Calculated properties

Formula; Symmetry; Theory; Remark; Result
monoclinic Er3NiSi3; C2/m; r2SCAN meta-GGA; 4f moments left out; magnetic moment 0.0 μB per atom
trigonal AuSb7Te; P3m1; r2SCAN meta-GGA; -; volume 29 Å³ per atom
tetragonal CaPd2P2; I4/mmm; r2SCAN meta-GGA; -; volume 17 Å³ per atom
NaAl5Ge; P4/nmm; DFT (PBEsol); -; magnetic moment 0.0 μB per atom